Calculated properties

[PET-OMat-S (machine-learned potential)] Hf8N5 in #115: lowest zone-center optical phonon frequency (negative if imaginary) = 88.99 cm-1